First-principles data

[SevenNet-l3i5 (machine-learned potential)] SnGeS2 in R-3m: formation energy = -0.30 eV atom⁻¹
[MS2] Li2TiWO6 in R3, No. 146 (remark: doubtful: it includes the strain energy of another functional's geometry): formation energy = -2.49 eV atom⁻¹
[SevenNet-l3i5+D3(BJ) (machine-learned potential)] HgCdSeTe in R3m, No. 160: formation energy = -0.27 eV atom⁻¹
[PBEsol] P3-sodium cobalt oxide: formation energy = -1.37 eV atom⁻¹
[PBEsol] CsKMgSe2 in P-4m2, No. 115: formation energy = -0.84 eV atom⁻¹
[LDA] SnReS2Se2 in P3m1 (remark: doubtful: it includes the strain energy of another functional's geometry): formation energy = -0.16 eV atom⁻¹
[r2SCAN] BeTe3 in P-421m (remark: doubtful: it includes the strain energy of another functional's geometry): formation energy = 0.20 eV atom⁻¹
[PBEsol] Sr2ZrSnO6 in P4/mmm (remark: doubtful: it includes the strain energy of another functional's geometry): formation energy = -2.82 eV atom⁻¹